Simulation summary

r2SCAN predicts that Pd4AuNiSn4 (Pm) has an average distance from the Ni site to its 11 nearest neighbors of 2.829 Å.